Compound & Space group & Method & Remark & Top optical phonon [cm⁻¹] \\
\hline
PtPdGeSi & Pmc2$_{1}$, #26 & DFT-PBEsol & without LO-TO splitting & 354 \\
ordered NiGe$_{0.5}$Si$_{0.5}$ & Pmn2$_{1}$, #31 & SevenNet-0 (machine-learned potential) & without LO-TO splitting & 340 \\